Computed values

Formula; Space group; System; Functional; Remark; Result
the aqueous cleavage of the Hf-O bond of Hf(OH)3-OY(OH)2(H2O) (a cluster model of doped or mixed HfO2) by acid hydrolysis with H3O⁺; -; 3 further explicit waters, etchant at 1 mol/L, hydrolysis; PBE0-D3(BJ)/SMD//B3LYP-D4; "this method missed its lab check; the change with temperature is unreliable; the metal has fewer neighbors than in many solids, so may react far more easily than its film; the metal may hold too few waters; ωB97M-V's barriers on metals are below measured ones; forms with a further bridge, which can be much lower, were left out"; "log10 of the reaction rate per bond in 1/s from the Eyring equation at 80 °C with 1 M etchant 6.9; log10 of the reaction rate per bond in 1/s from the Eyring equation at 160 °C with 1 M etchant 8.0"
metathesis reaction CrO2Cl2 + SiH2I2 → CrO2ClI + SiH2ClI in the gas phase; -; -; ωB97M-V//ωB97X-D3(BJ); not checked against measurements; "enthalpy change of the reaction at 298 K -25.0 kJ/mol; reaction Gibbs energy ΔrG at 100 °C and 1 bar -29.9 kJ/mol; reaction Gibbs energy ΔrG at 200 °C and 1 bar -31.3 kJ/mol; reaction Gibbs energy ΔrG at 300 °C and 1 bar -32.7 kJ/mol; reaction Gibbs energy ΔrG at 400 °C and 1 bar -34.1 kJ/mol"
substitutional F on the O site in amorphous In-Zn-O (In:Zn = 1:3); -; O site, original bond lengths 2.02 Å (Zn) and 2.11, 2.11, 2.45 Å (In); HISS; "a learned potential made the glass; not checked against measurements; one site in one model"; Fermi level, counted upwards from the conduction band minimum, at which the ion takes two electrons and parts into a neutral O vacancy and a distant ion (charge +1) 0.78 eV
reaction 1/3 [CuCl]3(g) + 1/2 H2O(g) → Cu(s) + 1/4 O2(g) + HCl(g); -; -; RPBE//rev-vdW-DF2; this method missed its lab check, putting depositions too far uphill; "electronic contribution to the reaction energy 1.17 eV; ΔG_rxn (200 °C, each gas at 1 bar) 0.89 eV; ΔG_rxn (300 °C, each gas at 1 bar) 0.85 eV; ΔG_rxn (400 °C, each gas at 1 bar) 0.81 eV"
bare Ni(111); -; "surface Ni atom (bonded to H and 9 Ni; level with the adsorbate-free surface's top heavy atom; one of 2 alike) beside the adsorbed product of the step SiH4 → SiH3* + H*, coverage 1.20 per nm²"; PBEsol ΔSCF on r²SCAN+rVV10 geometries; "its lab check passed, but had no case like this; the product may have lower forms; about the mean of a spin-split line"; nickel 2p3/2 core-electron binding energy shift (ΔCEBE) from the same level in the substrate -0.22 eV
solid Cr(thd)3; -; molecular crystal, C2/c, Z = 4 per primitive cell, hypothetical packing taken from the Sc analogue, ordered model of a disordered structure; r²SCAN-D4//rev-vdW-DF2; the same calculation in rev-vdW-DF2 missed its lab check on differences between like compounds; "electronic energy change on sublimation (no vibrational terms) 130.7 kJ/mol; estimated sublimation enthalpy ΔH_sub at 298 K (static ΔE_sub − 2RT) 125.8 kJ/mol; D4 vdW part of the vibrationless sublimation energy 107.3 kJ/mol"
short-circuited Rh(111)/Hf0.5Zr0.5O2(111)/Rh(111) capacitor with the film in the ferroelectric Pca2_1 phase; -; 6 cation planes thick, ordered alloy, fcc Rh strained to fit the film, abrupt single-domain model, polarization counted from cubic fluorite, with 1/2 N added for each outermost cation at its top interface; RPBE on r²SCAN+rVV10 geometries; "not checked against measurements; such voltages were far off in lab checks, mostly with the wrong sign"; top-minus-bottom electron barrier asymmetry at D = 0, expressed as a voltage 0.35 V
substitutional gallium on an nickel site in a-Ni55W45; -; mean of the per-site values; r²SCAN; "not checked against measurements; a learned potential made the glass; only 2 sites gave a value; sites were chosen for an easy hop of the host's atom"; solute–vacancy binding energy for an adjacent Ni vacancy (positive = attraction) 0.01 eV
beta-Ga2O3; -; S-on-O substitution, O site with 3 Ga ligands, mean bond length 1.91 Å, net spin moment 1 μB when the charge is +3 and 0 μB when it is +2; HSE06; "one charge is never the lowest (negative U); the host also self-traps holes; such barriers missed their lab check, and real ones can be far lower"; "classical activation energy for hole capture at charge +2, from the CC diagram 0.07 eV; Marcus-theory energy barrier to hole capture, initial charge +2 0.08 eV"
V_O near the a-ZrO2/a-SiO2 interface; -; 4.7 Å into the amorphous ZrO2 from interface 2, site bonded to 2 Zr, EF at the VBM of amorphous ZrO2, vs. O2 molecules; HSE06; "one site in one model; includes a wider rearrangement of the stack; not converged with the cell's size; an unsure charge correction; a lower structure may be missing; not checked against measurements"; E_form(q = +2) -2.46 eV
In-Zn-O in the amorphous phase (In:Zn at. ratio 1:2); -; "Zn atom (bonded to 4 O; 2.69 Å from the defect) at interstitial H (charge +1; as a hydroxyl; nearest metals Zn at 2.4 Å, Zn at 2.5 Å, Zn at 2.6 Å, Zn at 2.7 Å and In at 2.7 Å)"; HSE06 on r²SCAN geometries; "such values missed their lab check; a learned potential made the glass"; ⁶⁷Zn quadrupolar coupling constant C_Q 21.0 MHz
In-Zn-O in the amorphous phase (In:Zn at. ratio 1:5); -; O atom (bonded to 4 Zn at 1.92 to 2.01 Å), quenched sample no. 5, free of defects; HSE06 on r²SCAN geometries; "such values missed their lab check; a learned potential made the glass"; electric quadrupole coupling constant C_Q of the O-17 nucleus 2.00 MHz
Pd2Si; No. 189; Bi diffusion via vacancies, substituting for Pd, as a complex with a vacant Pd site; RPBE on r²SCAN geometries; "not checked against measurements; the host rearranges differently round the pair and the lone vacancy"; Eb(solute–vacancy), with Eb > 0 for attraction 0.45 eV
short-circuited TiC(111)/ZnO(0001)/TiC(111) capacitor with a wurtzite film and Ti-terminated electrodes; -; monodomain film 8 cation layers thick, rock-salt-type TiC strained into registry with it; r²SCAN+rVV10; "not checked against measurements; the electrode is strained by up to 5.7%; an interface reacted; sensitive to the k-mesh; a band edge is near the Fermi level in r2SCAN+rVV10, so carriers may spill into the film"; electric displacement at the centre of the film 94.0 μC/cm²
sinoite (Si2N2O); -; Cr-on-Si substitution, charge -1, spin 3/2, about C1 symmetry, nucleus: Cr with 1 O at 1.84 Å and 3 N at 1.91 to 1.92 Å, part of the defect and with the most spin; DD-PBE0 on HSE06 geometries; not checked against measurements; eQV_zz/h at the ⁵³Cr nucleus 33.2 MHz
β-phase Si3N4(0001) at coverages of 6.0 NH2 nm⁻² and 6.0 NH nm⁻²; -; reaction N-H* + BF3 → N-BF2* + HF (first ligand exchange), in-plane supercell area of 1.50 nm²; transition-state theory on HSE06-D3(BJ)//r²SCAN+rVV10 with a ωB97M-V cluster correction; "r2SCAN+rVV10 missed its lab check on barriers; a lower path may exist"; "log10(r/s⁻¹) per free site from the gas at 1 Torr and 300 °C -1.7; log10(r/s⁻¹) per free site from the gas at 1 Torr and 400 °C -1.3; common logarithm of the rate coefficient in s⁻¹ for reaction from the adsorbed state at T = 100 °C -9.2; common logarithm of the rate coefficient in s⁻¹ for reaction from the adsorbed state at T = 200 °C -4.6; common logarithm of the rate coefficient in s⁻¹ for reaction from the adsorbed state at T = 300 °C -1.6; common logarithm of the rate coefficient in s⁻¹ for reaction from the adsorbed state at T = 400 °C 0.5"
polar Pca2_1 Hf0.5Zr0.5O2(001) slab between the Ti faces of two TiN(111) electrodes shorted together; -; thickness 8 cation planes, ordered alloy, rock-salt TiN strained to the film's in-plane lattice, abrupt single-domain, P relative to the cubic fluorite reference, Pt in place of the metal of the top interface's first electrode plane, P oriented toward the top interface; PBEsol on r²SCAN+rVV10 geometries; "not checked against measurements; an electrode reconstructed; the reference film became distorted at an interface"; ΔSBH_n (top interface, relative to unmodified) 2.19 eV
In2O3 (cubic, Ia-3) with 6.25% P occupancy of the In sublattice (1.9×10²¹ cm⁻³); -; uncharged dopants in a regular array, each next to 6 oxygen atoms, r2SCAN lattice as before doping, point symmetry 2 at the dopant, SOC ignored; r²SCAN; "the same calculation in HSE06 missed its lab check; the host is distorted throughout the cell"; "electron optical mass 0.756 m0; bare plasma frequency ωp 2.64 eV"
the aqueous cleavage of the Si-N bond of Si(NHSiH3)2F-NHSiH3 (a cluster model of silicon nitride) by HF with H3PO4; -; 3 further explicit waters, etchant at 1 mol/L, its parts already together, associative path; ωB97M-V/C-PCM//B3LYP-D4; this method missed its lab check; "relative Gibbs energy of intermediate 1 (adduct, 25 °C, separated reactants = 0) -1.6 kJ/mol; TS2 free energy referenced to the free reactants (H-transfer step, T = 25 °C) 11.9 kJ/mol"
the reaction Rh(acac)(cod)* → Rh(cod)* + acac* on Rh(111) precovered with 10.2 Si per nm²; -; 1.57 nm² cell, acac: acetylacetonate, cod: 1,5-cyclooctadiene; rev-vdW-DF2; "this method missed its lab check on clean surfaces' barriers; a bond is so stretched that an adsorbate may be little more than its pieces; an adsorbed state may be short-lived; only an estimate, as no saddle converged"; Ea from the adsorbed reactant 0.30 eV
(110) superlattice composed of the perovskites BaTiO3 and BaZrO3; -; 1:1 cation-plane layering, stress-free cell, P4mm symmetry, pc axes with a ≤ b, single domain at 0 K under fixed strain; LDA; "the same calculation in r2SCAN+rVV10 missed its lab check; the cell is polar, so this may be a frozen ferroelectric's response"; "relative permittivity perpendicular to the layers, evaluated between ±1 MV/cm 60.5; ΔP⊥ at an out-of-plane field of 1 MV/cm 5.27 μC/cm²; stored energy density at an out-of-plane field of 1 MV/cm 2.59 J/cm³"
amorphous In-Ga-Zn-O (In:Ga:Zn = 1:3:2); -; "O atom (neighbours Ga at 1.86 Å (which has 4 O), Ga at 1.92 Å (4 O), In at 2.12 Å (5 O); 2.67 Å from the defect) at an O vacancy holding one H (charge +1; as H on metal; the missing O was bonded to 2 In, 1 Ga and 1 Zn; nearest metals In at 2.0 Å, Zn at 2.1 Å, In at 2.4 Å, Ga at 3.0 Å and Ga at 3.3 Å)"; LAK on r²SCAN geometries; "such values missed their lab check; a learned potential made the glass"; "electric quadrupole coupling constant C_Q of the O-17 nucleus 4.21 MHz; quadrupole asymmetry parameter η 0.32"
*CH3C(O)CHCHCHCH → *CH2C(O)CHCHCHCH + *H over Pt(111); -; -; harmonic transition-state theory on optB88-vdW//rev-vdW-DF2; the same calculation in rev-vdW-DF2 missed its lab check on barriers; "lg(k_fwd/s⁻¹) at 200 °C 3.2; lg(k_fwd/s⁻¹) at 300 °C 4.7; lg(k_fwd/s⁻¹) at 400 °C 5.8; log10 of the reverse rate constant in s⁻¹ at 300 °C, per site at unit coverages 4.8"
amorphous TiO2 network; -; reaction Ti-O + CH3OH → Ti-OCH3 + H-O of one molecule with one Ti-O bond, at the bond site of the lowest-energy saddle point identified; r²SCAN on r²SCAN+rVV10 geometries; "barely checked against measurements; a learned potential made the glass; probably about 0.2 eV too low, to judge by coupled cluster on molecules; the search is unsure in glasses with a metal; the molecule may have easier ways to react; the attacked bond doesn't fully break"; activation energy relative to the molecule's lowest-energy state next to the bond 0.20 eV